Calculated properties

Formula  Symmetry  System  Method  Remark  Largest eigenvalue of the on-site force-constant matrix (all other atoms held fixed) [eV/Å²]  Self-force constant along the middle principal axis with the rest of the lattice frozen [eV/Å²]  on-site force constant along the softest direction (all other atoms fixed) [eV/Å²]
BN  F-43m  interstitial B, charge 0, C2v symmetry, atom: the defect's B, with 1 N and 2 B as neighbours  DFT (r2SCAN)  -  78.8  42.8  11.1
cubic diamond (carbon)  -  boron–boron defect pair (B_C–B_C), charge 0, D3d symmetry, atom: one of the defect's two B, with 3 C and 1 B as neighbours  DFT (r2SCAN)  -  44.1  43.0  16.9
4H-silicon carbide  P63mc  gallium–silicon defect pair (Ga_Si–Si_C), 4H polytype, charge 0, Cs symmetry, atom: the defect's Si, with 3 Si and 1 Ga as neighbours  DFT (r2SCAN)  -  27.5  25.6  17.8
sapphire (alumina)  -  phosphorus substituting for aluminum, charge -2, C3 symmetry, atom: the defect's P, with 3 O as neighbours  DFT (r2SCAN)  -  17.8  14.2  14.2
cubic yttrium oxide  Ia-3  fluorine–silicon defect pair (F_O–Si_Y), charge -2, C1 symmetry, atom: the defect's F, with 3 Y and 3 O as neighbours  DFT (r2SCAN)  the structure may be metastable in r2SCAN  15.5  4.11  3.38